DFT results

We ran r²SCAN+U on Li2Al2VO5 [C2/m] and found that its mass density is 3.89 g/cc and its decomposition energy ΔE_d (compound minus competing phases) is 36 meV atom⁻¹.

We ran r2SCAN on Ba2PbHfO6 [Fm-3m] and found that its mass density is 8.31 g/cc, its decomposition energy ΔE_d (compound minus competing phases) is 0 meV atom⁻¹ and its crystal binding energy relative to isolated atoms is 5.82 eV atom⁻¹.

We ran r²SCAN+rVV10 on MgBe2SeS2 [Imm2] and found that its mass density is 2.91 g/cc, its decomposition energy ΔE_d (compound minus competing phases) is 100 meV atom⁻¹ and its crystal binding energy relative to isolated atoms is 4.29 eV atom⁻¹.

When MgNb2O4 [Pnnm] is calculated with r2SCAN, the mass density is 5.83 g/cc, the decomposition energy ΔE_d (compound minus competing phases) is -10 meV atom⁻¹ and the crystal binding energy relative to isolated atoms is 6.46 eV atom⁻¹.